We ran RPBE//rev-vdW-DF2 on H2 on CO-precovered Ru(0001) (9.8 CO/nm²) (in-plane cell area 1.02 nm²) (remark: the same calculation in rev-vdW-DF2 missed its lab check on clean surfaces; it may split as it lands) and found that its adsorption energy difference from the bare surface (positive if weaker) is 0.31 eV.

We ran rev-vdW-DF2 on MoCl4 on C2H5-precovered Mo(110) (3.6 C2H5/nm²) (in-plane cell area 1.12 nm²) (remark: this method missed its lab check on clean surfaces; it may split as it lands; an adsorbed state may be short-lived) and found that its adsorption energy difference from the bare surface (positive if weaker) is 1.08 eV.